First-principles data

| Compound | Symmetry | Method | Remark | Alloy formation enthalpy from the Imm2 parent compounds Cu2AlS3 and Cu2GaS3 [meV per atom] |
|---|---|---|---|---|
| AlCu4GaS6 | Cm, no. 8 | MS0 | doubtful: it includes the strain energy of another functional's geometry | 0.481 |